First-principles data

K2MgWO2(PO4)2 (P4_12_12) by r2SCAN → cohesive energy with SOC 5.46 eV atom⁻¹
LiCaTa2O6F (Imma) by r2SCAN → cohesive energy with SOC 6.55 eV atom⁻¹
KIrBeH6 (P312) by r2SCAN → cohesive energy with SOC 3.07 eV atom⁻¹
PtSiS (P2_13) by r2SCAN → cohesive energy with SOC 5.02 eV atom⁻¹
CaHfWO6 (P-31c) by r2SCAN → cohesive energy with SOC 6.71 eV atom⁻¹
Rb2PtCl2F4 (I4/mmm) by r2SCAN → cohesive energy with SOC 3.49 eV atom⁻¹
CaCoHf2N4 (Cmcm) by r2SCAN → cohesive energy with SOC 6.15 eV atom⁻¹
Rb2PtF8 (C2/m) by r2SCAN → cohesive energy with SOC 3.20 eV atom⁻¹
Li3Ta7O19 (P6_3/m) by r2SCAN → cohesive energy with SOC 6.79 eV atom⁻¹
La2HfVN5 (Cmc2_1) by r2SCAN → cohesive energy with SOC 6.30 eV atom⁻¹
Li6WP4 (P63mc) by r2SCAN → cohesive energy with SOC 3.46 eV atom⁻¹
Mg2IrH5 (I4mm) by r2SCAN → cohesive energy with SOC 3.11 eV atom⁻¹
Na2Hf(BO3)2 (R-3) by r2SCAN → cohesive energy with SOC 6.25 eV atom⁻¹
C6H8Cl8N4Pt (Pnnm) by r2SCAN+rVV10 → cohesive energy with SOC 4.08 eV atom⁻¹
K2PtO2 (Cmc2_1) by r2SCAN → cohesive energy with SOC 3.71 eV atom⁻¹
LiPt(SO4)2 (C2/m) by r2SCAN → cohesive energy with SOC 4.24 eV atom⁻¹
YRh2IrC (P4/mmm) by r2SCAN → cohesive energy with SOC 6.18 eV atom⁻¹
ZrNiIrAl (F-43m) by r2SCAN → cohesive energy with SOC 5.84 eV atom⁻¹
C3H20Cl2N2O5Pt (P-1) by r2SCAN+rVV10 → cohesive energy with SOC 3.70 eV atom⁻¹
Hf7P4 (C2/m) by r2SCAN → cohesive energy with SOC 6.23 eV atom⁻¹
Na5YW4O16 (I4_1/a) by r2SCAN → cohesive energy with SOC 5.80 eV atom⁻¹
Rb3OsO4(OH)2 (P2_1/m) by r2SCAN → cohesive energy with SOC 4.11 eV atom⁻¹
RbYW2O8 (C2/c) by r2SCAN → cohesive energy with SOC 6.33 eV atom⁻¹
Rb3IrH6 (Fm-3m) by r2SCAN → cohesive energy with SOC 2.71 eV atom⁻¹